Computed values

compound & space group & system & method & remark & result \\
\hline
NbTaN$_{2}$ & P$\bar{6}$m2, hexagonal & - & DFT (PBEsol) & doubtful: it includes the strain energy of another functional's geometry & energy of formation -1.57 eV/atom \\
Ti$_{8}$CN$_{3}$ & C222, orthorhombic & - & DFT (PBEsol) & - & mean distance from C to its 6 nearest neighbours 2.072 Å \\
Ge$_{2}$Si$_{5}$ & R3m, rhombohedral & neutral vacant Si site (Va$_{Si}$) (site 1 of 10), periodic cell with 42 atoms & GFN1-xTB (tight binding) & - & calculated gap between filled and empty levels 0.000 eV \\
Ni2TlS2 & I4/mmm & (101) surface, 3.6 Å film & DFT (PBEsol) & - & work function 4.64 eV \\